First-principles data

the reaction CHCHCCHCH* → CHCHCCH* + CH* on Cu(111) by harmonic transition-state theory on optB88-vdW//rev-vdW-DF2 (remark: the same calculation in rev-vdW-DF2 missed its lab check on barriers) → log10 of the forward rate constant in s⁻¹ (200 °C) -8.4, log10 of the forward rate constant in s⁻¹ (300 °C) -4.6, log10 of the forward rate constant in s⁻¹ (400 °C) -1.9, log10 of the backward rate constant in s⁻¹ (300 °C, per site at unit coverages) 7.8
the reaction CCHCH(O)CHCC* → CCHCH(O)CCC* + H* on Ru(10-11) by harmonic transition-state theory on optB88-vdW//rev-vdW-DF2 (remark: the same calculation in rev-vdW-DF2 missed its lab check on barriers) → log10 of the forward rate constant in s⁻¹ (200 °C) -1.7, log10 of the forward rate constant in s⁻¹ (300 °C) 1.0, log10 of the forward rate constant in s⁻¹ (400 °C) 3.0, log10 of the backward rate constant in s⁻¹ (300 °C, per site at unit coverages) 3.0